compound	space group	case	method	remark	result
Au3Cu	Pmmm	(110) surface, 8.1 Å film	DFT-LDA	doubtful: it includes the strain energy of another functional's geometry	surface energy σ 1.5 J/m2
(101)-oriented V₂Sn surface	I4/mmm, no. 139	film 6.1 angstroms in thickness	HSE	-	vacuum work function 3.5 eV
(100)-oriented ordered In₀.₆Ga₀.₄As₀.₂Sb₀.₈ surface	Imm2, no. 44	film 8.9 angstroms in thickness	HSE	-	ionization potential (IP) 4.9 eV
MgAl₂O₄	I4₁/amd, no. 141	H at the O position, 1-in-16 replacement	r²SCAN	-	energy of substitution 8.2 eV